{"formula": "Al3Te2", "sg": "R-3m", "xc": "BEEF-vdW", "ΔHf [eV atom⁻¹]": -0.02}
{"formula": "trigonal InGaAlAs₃", "sg": "P3m1", "xc": "WC", "remark": "doubtful: it includes the strain energy of another functional's geometry", "ΔHf [eV atom⁻¹]": -0.31}
{"formula": "HfWVTe6", "sg": "P3m1", "xc": "optB88-vdW", "remark": "doubtful: it includes the strain energy of another functional's geometry", "ΔHf [eV atom⁻¹]": -0.27}
{"formula": "orthorhombic Cs₃AsO₄", "sg": "Imm2", "xc": "MACE-MPA-0+D3(BJ) (machine-learned potential)", "ΔHf [eV atom⁻¹]": -1.86, "measured": "Cs3AsO4 (phase not stated): formation enthalpy = -1668.5 kJ/mol (298.15 K)"}
{"formula": "Hf6VCrMn8", "sg": "I4/mmm", "xc": "r²SCAN", "remark": "doubtful", "ΔHf [eV atom⁻¹]": 0.05}
{"formula": "tetragonal Hf₄CAs", "sg": "I4₁md", "xc": "LDA", "remark": "doubtful: it includes the strain energy of another functional's geometry", "ΔHf [eV atom⁻¹]": -0.50}
{"formula": "tetragonal CoMn₃", "sg": "P4/nmm", "xc": "optB88-vdW", "remark": "doubtful: it includes the strain energy of another functional's geometry", "ΔHf [eV atom⁻¹]": 0.03}
{"formula": "rhombohedral Sc₂TlSe", "sg": "R3m", "xc": "PET-MAD-S 1.6 (machine-learned potential)", "ΔHf [eV atom⁻¹]": -1.08}
{"formula": "monoclinic HfPtS₄", "sg": "P2/m", "xc": "rev-vdW-DF2", "ΔHf [eV atom⁻¹]": -1.02}
{"formula": "monoclinic Ba₂Ca₂Hg₂AsPBi₂", "sg": "Cm", "xc": "SOGGA", "ΔHf [eV atom⁻¹]": -0.80}
{"formula": "monoclinic Sr₂ZrTiO₆", "sg": "C2/m", "xc": "r²SCAN", "ΔHf [eV atom⁻¹]": -3.51}
{"formula": "orthorhombic CsScTe₂", "sg": "Ama2", "xc": "PET-OMAD-S (machine-learned potential)", "ΔHf [eV atom⁻¹]": -1.11}
{"formula": "stannite Cu₂CdGeSe₄", "sg": "I-42m", "xc": "rSCAN", "remark": "doubtful: it includes the strain energy of another functional's geometry", "ΔHf [eV atom⁻¹]": -0.42}
{"formula": "tetragonal CdSnBi₂", "sg": "P4/mmm", "xc": "RPA@r²SCAN", "ΔHf [eV atom⁻¹]": 0.13}
{"formula": "tetragonal HfReIr₂Co₂Al₂", "sg": "P-4m2", "xc": "PBEsol", "ΔHf [eV atom⁻¹]": -0.47}
{"formula": "orthorhombic Cs₃AuGe₄", "sg": "Pmmn", "xc": "r²SCAN+D3(BJ)", "remark": "doubtful: it includes the strain energy of another functional's geometry", "ΔHf [eV atom⁻¹]": -0.33}